| compound | space group | case | theory | remark | result |
|---|---|---|---|---|---|
| tetragonal barium iron tantalate (Ba2FeTaO6) | P4/mmm | neutral oxygen-site vacancy (V_{O}) (next to 2 Ta), 30-atom host supercell | PBE | not the ground state | mean outward relaxation of the nearest neighbours around the defect 0.000 angstrom; largest atomic shift in the host crystal 2.561 angstrom |
| Fe2Co3Al | P4/mmm | (110) surface, 8.1 Å film | PBE | - | highest spin magnetic moment among all atomic sites 2.862 μB |